First-principles data

[r2SCAN on HSE06 geometries] m-hafnium oxide, Nb–La complex (NbHf–LaHf), charge -1, spin 1/2, about C1 symmetry, nucleus: Hf with 7 O at 2.06 to 2.26 Å, 3.42 Å from the atom with the most spin: local spin population from Voronoi analysis = 0.007 electrons
[HSE06] 4H-silicon carbide [P63mc, #186], vacancy–S complex (VSi–SC), 4H polytype, charge +1, spin 3/2, on the hexagonal site of Si and the quasi-cubic site of C, about Cs symmetry, nucleus: Si with 4 C at 1.84 to 1.89 Å, 1.84 Å from the atom with the most spin, mean of 4 alike (remark: a state with opposed spins is lower; the ground state is unsure): local spin population from Voronoi analysis = 0.009 electrons, l = 0 projected spin population in the atom's PAW sphere = -0.004 electrons, p-orbital spin population in the atom's PAW sphere = -0.008 electrons, d-orbital spin population in the atom's PAW sphere = 0.011 electrons